Calculated properties

R-3m CaCN2(01-12) on I-42d CuGaS2(110); r²SCAN+rVV10 with HSE06 band edges; valence band discontinuity ΔE_v (positive if higher in the film): -1.51 eV; conduction band discontinuity ΔE_c (positive if higher in the film): 1.16 eV